{"compound": "monoclinic HfO2", "space_group": "P21/c", "system": "complex formed by a Cu interstitial and a Mg dopant on a Hf site, charge +2, spin 1/2, about C1 symmetry, nucleus: Hf with 7 O at 2.03 to 2.26 Å, 2.12 Å from the atom with the most spin", "method": "DD-PBE0 on HSE06 geometries", "remark": "hardly checked against measurements for such a metal; the isotropic part lacks core polarization", "A_iso(¹⁷⁷Hf) [MHz]": -20.2, "¹⁷⁷Hf anisotropic hyperfine parameter b (A∥ = a + 2b) [MHz]": -0.63}